DFT results

With r2SCAN on r2SCAN+rVV10 geometries, we obtain for a C atom (bonded to 3 H and N; one of 2 alike) of intact adsorbed SiMe3(NMe2) on fluorinated (001)-oriented m-HfO2 slab with 7.6 bridge-bonded F atoms per nm² (at a coverage of 0.95/nm²) (remark: one of several forms of this termination; the surface is metastable, as it has a lower form) a Bader charge of C (ground state) of 0.23 e, a Bader charge of C (with the core hole, counting its charge) of -0.81 e, an adsorbate's gain of Bader electrons with the core hole (which overstates the charge transfer) of 0.11 and a range of the initial-state C 1s shifts over the like atoms (highest less lowest) of 0.25 eV.